## ordered LaRh2Sn0.5Ge1.5 (space group P-4m2)
r2SCAN results
states at the Fermi level: 0.56 per eV per atom

## LiNpZrSe4 (space group Imma)
r2SCAN+rVV10 results
spin polarisation of current: 80 %

## GaSF (space group P3m1)
r2SCAN+rVV10 results
elastic constant (C11): 106 GPa
elastic constant (C12): 36.0 GPa
elastic constant (C13): 19.3 GPa
elastic constant (C33): 40.0 GPa
elastic constant (C44): 12.8 GPa
elastic constant (C14): -0.2 GPa

## ordered BaZn2Sn1.5Ge0.5 (space group P-4m2)
r2SCAN results
calculated band gap: 0.00 eV

## hexagonal close-packed Ir
r2SCAN results
resistivity times mean free path along worst axis: 4.82 ×10⁻¹⁶ Ω m²

## Ca2Ir2Al (space group C2/c)
r2SCAN results
plasma frequency: 2.72 eV
rms Fermi velocity: 3.61 ×10⁵ m/s
resistivity times mean free path: 25.5 ×10⁻¹⁶ Ω m²
lowest plasma frequency: 2.46 eV
highest plasma frequency: 2.98 eV
resistivity times mean free path along best axis: 23.3 ×10⁻¹⁶ Ω m²

## ordered Ga0.625Al0.375 (space group C2/m)
r2SCAN results
resistivity times mean free path along worst axis: 6.61 ×10⁻¹⁶ Ω m²

## Sc5Ga2Si (space group I4/mcm)
r2SCAN results
nearest neighbours (Ga–Ga): 2.62 Å
nearest neighbours (Sc–Ga): 2.82 Å
nearest neighbours (Sc–Si): 2.97 Å